Calculated properties

3C-silicon carbide (F-43m), Cu substituting for Si, 3C polytype, charge -2, spin 1/2, about C1 symmetry, nucleus: Cu with 4 C at 2.01 to 2.04 Å, part of the defect and with the most spin | HSE06 (remark: not checked against measurements) | copper-63 quadrupolar coupling constant: 61.9 MHz | quadrupolar asymmetry parameter η<sub>Q</sub>: 0.41
adsorbed CuCl splitting into Cu* and Cl* on the Al-terminated θ-CuAl<sub>2</sub> (001) facet precovered with 5.5 Cu per nm², 1.46 nm² cell | harmonic transition-state theory on r2SCAN+rVV10//rev-vdW-DF2 (remark: the same calculation in rev-vdW-DF2 missed its lab check on clean surfaces' barriers; the layer has a lower arrangement that the search missed; the surface itself rearranges; the layer rearranges into a lower form than its reference; a lower path, on which other bonds change too, may exist) | log10 of the reactive sticking coefficient at 300 °C: 0.0
aqueous conversion of [Mo(C2H5O7P2)(OH)(H2O)3]⁻ (octahedral, quartet, ligand bound by 2 phosphoryl O, protonated at alcohol O and phosphoryl O) to [Mo(C2H4O7P2)(H2O)4]⁻ (octahedral, quartet, ligand bound by 2 phosphoryl O, protonated at alcohol O), balanced by liquid water; ligand, in any protonation state: 1-hydroxyethane-1,1-diphosphonate | r2SCAN-D4/SMD//B3LYP-D4 with no outer waters (remark: not checked against measurements) | standard Gibbs free energy change at 25 °C: 5.4 kJ/mol
hydroxylated wurtzite ZnO(0001) (5.6 bridging OH/nm²), C atom (bonded to 3 H and N; C-N 1.46 Å; one of 4 alike) of intact adsorbed Hf(NMe2)4, coverage 0.92 per nm² | r2SCAN+rVV10 (remark: the slab has an unscreened polarization field; a bond of the surface opens) | minimum C–H bond length: 1.09 angstrom | C-H bond length (max): 1.11 angstrom | perpendicular height above the outermost heavy atom of the adsorbate-free substrate: 1.3 angstrom
amorphous mixed oxide of indium, gallium and zinc in the atomic proportions 1:3:6, O atom (bonded to 2 Ga and 1 Zn; 2.91 Å from the defect) at an O vacancy holding two H (charge +2; as one H on metal and a hydroxyl; the missing O was bonded to 1 Ga and 3 Zn; nearest metals Ga at 1.6 Å, Zn at 2.1 Å, Zn at 2.1 Å, Zn at 2.6 Å and In at 3.4 Å) | r²SCAN (remark: not checked against measurements; a learned potential made the glass; without the cell's charged background, about 0.2 eV higher per unit of positive charge; with the core hole its sign may differ) | initial-state O 1s core-level binding energy shift relative to the O average in the defect-free film: 0.13 eV | initial-state chemical shift of the O 1s XPS binding energy from the same atom's defect-free value: 0.28 eV
fluorinated (001)-oriented m-HfO<sub>2</sub> slab with 7.6 bridge-bonded F atoms per nm², O atom (bonded to O and 2 Hf of the surface) of adsorbed atomic O, coverage 0.95 per nm² | r2SCAN ΔSCF on r2SCAN+rVV10 geometries (remark: its lab check passed, but had no case like this; one of several forms of this termination; the surface is metastable, as it has a lower form) | O 1s BE shift from the substrate line (initial-state part only): 1.41 eV
reaction 11/2 Al(N(CH3)2)3(g) + Ni(CH2CHCH2)Cp(g) → NiAl3(s) + 5/2 AlCp(g) + 12 CH3NCH2(g) + 9/2 HCN(g) + 16 H2(g) | r2SCAN+rVV10//rev-vdW-DF2 (remark: this method missed its lab check, putting depositions too far uphill) | electronic contribution to the reaction energy: 33.38 eV | free energy of reaction, ΔG<sub>r</sub>, at 200 °C and a partial pressure of 1 bar for each gas: 9.37 eV | free energy of reaction, ΔG<sub>r</sub>, at 300 °C and a partial pressure of 1 bar for each gas: 5.32 eV | free energy of reaction, ΔG<sub>r</sub>, at 400 °C and a partial pressure of 1 bar for each gas: 1.24 eV
C (Fd-3m), interstitial Cu, charge -2, 1 unpaired electron, no free-carrier scattering, 1e20 defects/cm³, 300 K, relaxation-time approximation | PBEsol (partly with r2SCAN force constants) + T-matrix and Boltzmann transport (remark: the same calculation in r2SCAN missed its lab check on dopants that give free carriers; leaves out scattering by the defect's spin or reorientation; from a small supercell, whose images affect the defect strongly) | phonon frequency at 50% thermal conductivity accumulation: 10 THz | phonon mean free path Λ corresponding to a normalized cumulative thermal conductivity of 50%: 87 nm